{"formula": "CdAu2O4", "sg": "I4_1/a", "xc": "DFT (r2SCAN)", "net magnetic moment μ [μB per atom]": 0.00}
{"formula": "PtP2I2", "sg": "P21/c", "xc": "r2SCAN+rVV10", "net magnetic moment μ [μB per atom]": 0.00}
{"formula": "Pt2TiGa", "sg": "I4/mmm", "xc": "DFT (r2SCAN)", "net magnetic moment μ [μB per atom]": 0.21}
{"formula": "Sc5Zr3In4N4", "sg": "P3m1", "xc": "DFT (r2SCAN)", "net magnetic moment μ [μB per atom]": 0.00}
{"formula": "AcAuPb", "sg": "P6_3mc", "xc": "DFT (r2SCAN)", "net magnetic moment μ [μB per atom]": 0.00}
{"formula": "Li3NiNCl", "sg": "Pmmm", "xc": "DFT (r2SCAN)", "net magnetic moment μ [μB per atom]": 0.00}
{"formula": "AlTi3N2", "sg": "P6_3/mmc", "xc": "DFT (r2SCAN)", "net magnetic moment μ [μB per atom]": 0.00}
{"formula": "KSb5S8", "sg": "Pc", "xc": "r2SCAN+rVV10", "net magnetic moment μ [μB per atom]": 0.00}